Computed values

Formula	Space group	System	Method	Remark	Calculated energy gap [eV]
Cs2Ni3P2I2	Fmm2	-	LDA	-	1.16
Ge2SbScTe5	P3m1	lattice fixed to that of Ge2SbGaTe5	HSEsol	doubtful: the step to a band edge, which was taken from another method's bands, may not hold here	0.51